Calculated properties

## SrHfSb2Se2 (space group P4mm)
HSEsol results
calculated band gap: 0.00 eV